Computed values

amorphous In-Zn oxide (In:Zn = 1:5), Zn atom (bonded to 4 O; 2.64 Å from the defect) at interstitial H (charge +1; as a hydroxyl; nearest metals In at 2.5 Å, Zn at 2.5 Å, Zn at 2.6 Å, Zn at 2.8 Å and Zn at 2.8 Å) by HSE06 on r2SCAN geometries (remark: such values missed their lab check; a learned potential made the glass; includes a lasting rearrangement of the glass) → C_Q (e²qQ/h) of ⁶⁷Zn 23.6 MHz
amorphous InGaZnO_x (In/Ga/Zn molar ratio 1/1/4), Zn atom (with a share of the trapped electrons; neighbours O at 2.04, 2.05 and 2.11 Å; nearest metal Zn at 2.58 Å; 1.67 Å from the defect) at an O vacancy (charge 0; the missing O was bonded to 3 Zn; nearest metals Zn at 1.6 Å, Zn at 1.7 Å, Zn at 2.1 Å, Zn at 3.0 Å and Zn at 3.0 Å) by HSE06 on r2SCAN geometries (remark: such values missed their lab check; a learned potential made the glass) → C_Q (e²qQ/h) of ⁶⁷Zn -11.0 MHz, EFG asymmetry parameter η 0.30
amorphous InGaZnO_x (In/Ga/Zn molar ratio 5/1/6), Zn atom (bonded to 5 O; 3.95 Å from the defect) at an O vacancy holding one H (charge -1; as H on metal; the missing O was bonded to 1 In, 1 Ga and 2 Zn; nearest metals Ga at 1.5 Å, Zn at 1.9 Å, In at 2.0 Å, Zn at 2.7 Å and Zn at 2.8 Å) by r2SCAN (remark: such values missed their lab check; a learned potential made the glass; it may ionize in a larger cell; metals trap two of the electrons, and in HSE06 such forms are almost never as stable as charge +1) → C_Q (e²qQ/h) of ⁶⁷Zn 18.5 MHz, EFG asymmetry parameter η 0.46
amorphous Ga-Zn oxide (Ga:Zn = 1:5), Zn atom (bonded to 4 O at 1.96 to 2.16 Å), defect-free, quenched sample 6 by r2SCAN with semicore states (remark: such values missed their lab check; a learned potential made the glass) → C_Q (e²qQ/h) of ⁶⁷Zn 19.0 MHz
amorphous InGaZnO_x (In/Ga/Zn molar ratio 2/1/3), Zn atom (bonded to 4 O; 3.23 Å from the defect) at an O vacancy (charge +2; the missing O was bonded to 2 Ga and 2 Zn; nearest metals Ga at 2.1 Å, Zn at 2.2 Å, Zn at 2.4 Å, Ga at 2.4 Å and Zn at 3.2 Å) by r2SCAN (remark: such values missed their lab check; a learned potential made the glass) → C_Q (e²qQ/h) of ⁶⁷Zn 24.6 MHz, EFG asymmetry parameter η 0.84
a-GaZnO (Ga:Zn = 1:1), Zn atom (bonded to 6 O at 1.92 to 2.48 Å), undefected host, quenched structure no. 5 by r2SCAN with semicore states (remark: such values missed their lab check; a learned potential made the glass) → C_Q (e²qQ/h) of ⁶⁷Zn -28.5 MHz
amorphous In-Ga-Zn oxide (In:Ga:Zn = 1:3:6), Zn atom (bonded to 4 O at 1.91 to 2.07 Å), defect-free, quenched sample 6 by r2SCAN with semicore states (remark: such values missed their lab check; a learned potential made the glass) → C_Q (e²qQ/h) of ⁶⁷Zn 31.7 MHz
a-InZnO (In:Zn = 1:2), Zn atom (bonded to 4 O at 1.91 to 2.09 Å), undefected host, quenched structure no. 3 by LAK on r2SCAN geometries (remark: such values missed their lab check; a learned potential made the glass) → C_Q (e²qQ/h) of ⁶⁷Zn 26.9 MHz
a-InZnO (In:Zn = 2:1), Zn atom (bonded to 4 O at 1.97 to 2.04 Å), undefected host, quenched structure no. 8 by r2SCAN with semicore states (remark: such values missed their lab check; a learned potential made the glass) → C_Q (e²qQ/h) of ⁶⁷Zn 31.6 MHz
amorphous InGaZnO_x (In/Ga/Zn molar ratio 2/1/2), Zn atom (bonded to 4 O; 3.61 Å from the defect) at an O vacancy (charge +2; the missing O was bonded to 2 In and 1 Ga; nearest metals Ga at 2.0 Å, In at 2.2 Å, In at 2.5 Å, Ga at 3.3 Å and Zn at 3.6 Å) by r2SCAN (remark: such values missed their lab check; a learned potential made the glass; includes a lasting rearrangement of the glass) → C_Q (e²qQ/h) of ⁶⁷Zn -20.9 MHz, EFG asymmetry parameter η 0.60
amorphous In-Zn oxide (In:Zn = 1:1), Zn atom (bonded to 4 O at 1.91 to 2.21 Å), defect-free, quenched sample 5 by r2SCAN with semicore states (remark: such values missed their lab check; a learned potential made the glass) → C_Q (e²qQ/h) of ⁶⁷Zn 38.1 MHz
amorphous InGaZnO_x (In/Ga/Zn molar ratio 4/1/1), Zn atom (bonded to 5 O at 1.99 to 2.23 Å), undefected host, quenched structure no. 5 by r2SCAN with semicore states (remark: such values missed their lab check; a learned potential made the glass; the sign means little, as η is near 1) → C_Q (e²qQ/h) of ⁶⁷Zn 8.9 MHz
amorphous In-Zn oxide (In:Zn = 1:3), Zn atom (bonded to 4 O at 1.95 to 2.18 Å), defect-free, quenched sample 5 by LAK on r2SCAN geometries (remark: such values missed their lab check; a learned potential made the glass) → C_Q (e²qQ/h) of ⁶⁷Zn -25.1 MHz
a-GaZnO (Ga:Zn = 1:2), Zn atom (bonded to 4 O; 2.58 Å from the defect) at interstitial H (charge -1; as a hydroxyl; nearest metals Zn at 2.2 Å, Zn at 2.4 Å, Zn at 2.4 Å, Zn at 2.5 Å and Zn at 2.6 Å) by LAK on r2SCAN geometries (remark: such values missed their lab check; a learned potential made the glass; metals trap two of the electrons, and in HSE06 such forms are almost never as stable as charge +1; includes a lasting rearrangement of the glass) → C_Q (e²qQ/h) of ⁶⁷Zn -18.7 MHz
amorphous InGaZnO_x (In/Ga/Zn molar ratio 1/1/2), Zn atom (neighbours O at 1.92, 1.97, 2.00 and 2.21 Å; nearest metal Zn at 2.91 Å; 2.33 Å from the defect) at interstitial H (charge +1; as a hydroxyl; nearest metals Zn at 2.3 Å, Zn at 2.4 Å, Ga at 2.8 Å, Zn at 3.1 Å and Ga at 3.2 Å) by LAK on r2SCAN geometries (remark: such values missed their lab check; a learned potential made the glass) → C_Q (e²qQ/h) of ⁶⁷Zn 28.5 MHz, EFG asymmetry parameter η 0.49
amorphous In-Ga-Zn oxide (In:Ga:Zn = 1:3:2), Zn atom (bonded to 4 O; 3.99 Å from the defect) at an O vacancy with one H 2.6 Å away (charge -1; as H on metal; the missing O was bonded to 1 Ga and 3 Zn; the metals nearest to the vacant site are Ga at 1.5 Å, Zn at 1.7 Å, Zn at 1.8 Å, Zn at 3.0 Å and Ga at 3.3 Å) by LAK on r2SCAN geometries (remark: such values missed their lab check; a learned potential made the glass; metals trap two of the electrons, and in HSE06 such forms are almost never as stable as charge +1) → C_Q (e²qQ/h) of ⁶⁷Zn 24.0 MHz